hexagonal MgV4GaC2 (P-6m2), Ga_Mg^{0}, 32-atom cell by HSE12s -> density of electronic states g(E) within roughly 0.4 eV on either side of the Fermi level 0.464 states/eV per atom
monoclinic Ga4N2PAs (Pm) by LDA -> density of electronic states g(E) within roughly 0.4 eV on either side of the Fermi level 0.099 states/eV per atom
full-Heusler HfNi2Sn (Fm-3m), W_Hf, 1 in 8 by MS-B86bl -> density of electronic states g(E) within roughly 0.4 eV on either side of the Fermi level 0.459 states/eV per atom
monoclinic Pt5Pd7 (Cm), V_Pt^{0} (site 2 of 5), 36-atom cell by r²SCAN -> density of electronic states g(E) within roughly 0.4 eV on either side of the Fermi level 1.517 states/eV per atom
1T-TiSe2 (P-3m1), Au substituting for Ti, 1 in 9 by r2SCAN+D3(BJ)-ATM -> density of electronic states g(E) within roughly 0.4 eV on either side of the Fermi level 0.364 states/eV per atom
triclinic WTiMo2Se7S (P1), middle pair by rVV10 -> density of electronic states g(E) within roughly 0.4 eV on either side of the Fermi level 0.388 states/eV per atom
HfRhAs (Pnma), neutral As vacancy, 24-atom cell by mBEEF -> density of electronic states g(E) within roughly 0.4 eV on either side of the Fermi level 0.382 states/eV per atom
rhombohedral Sr2Pt3Sn (R-3m), La_Sr, 1 in 8 by mTASK -> density of electronic states g(E) within roughly 0.4 eV on either side of the Fermi level 0.406 states/eV per atom
delafossite PdCoO2, Ru_Pd, 1 in 7 by r2SCAN+rVV10 -> density of electronic states g(E) within roughly 0.4 eV on either side of the Fermi level 0.244 states/eV per atom, spin polarization near EF -25.07 %, net spin magnetic moment per cell 1.983 μB
La2Zn4SnGe3 (P-4m2), neutral Sn-on-Ge antisite (4-fold site), 30-atom cell by MS0 -> density of electronic states g(E) within roughly 0.4 eV on either side of the Fermi level 0.397 states/eV per atom
rhombohedral TaNb4VN6 (R3) by BEEF-vdW -> density of electronic states g(E) within roughly 0.4 eV on either side of the Fermi level 0.240 states/eV per atom
trigonal Hf2TaS4Se2 (P-3m1), Bi_S (site 2 of 2), 1 in 16 by optB86b-vdW -> density of electronic states g(E) within roughly 0.4 eV on either side of the Fermi level 0.325 states/eV per atom
La2AsSe (Pmmn), neutral As vacancy, 32-atom cell by PBEsol -> density of electronic states g(E) within roughly 0.4 eV on either side of the Fermi level 0.512 states/eV per atom
triclinic SrAu10Zn2 (P-1) by r²SCAN -> density of electronic states g(E) within roughly 0.4 eV on either side of the Fermi level 0.270 states/eV per atom
YSc2Pd4In (R-3m) by HSE06 -> density of electronic states g(E) within roughly 0.4 eV on either side of the Fermi level 0.464 states/eV per atom
rhombohedral Mg2YPd4Al (R-3m), La_Y, 1 in 4 by optB86b-vdW -> density of electronic states g(E) within roughly 0.4 eV on either side of the Fermi level 0.421 states/eV per atom